{"formula": "CsRbNa2SeS", "sg": "C2", "xc": "HSE06", "theoretical E_gap [eV]": 3.1}
{"formula": "Pd4Cu2InGa", "sg": "No. 139", "xc": "PET-OMat-S (machine-learned potential)", "remark": "without LO-TO splitting", "ω_max(Γ) [cm^-1]": 233}
{"formula": "Sr3GeH2", "sg": "No. 63", "xc": "r2SCAN+rVV10", "theoretical minimum direct band gap [eV]": 0.598}
{"formula": "AgCuCdSiTe4", "sg": "No. 82", "case": "-0.8% biaxial strain in the (001) plane", "xc": "HSE06", "unit cell dimension a [Å]": 6.209, "c-axis length [Å]": 12.33, "density [g cm⁻³]": 5.746, "average nearest-neighbor distance [Å]": 2.611, "shortest center-to-vertex distance in the Ag coordination polyhedron [Å]": 2.769, "maximum distance from Ag to its first-shell neighbors [Å]": 2.769}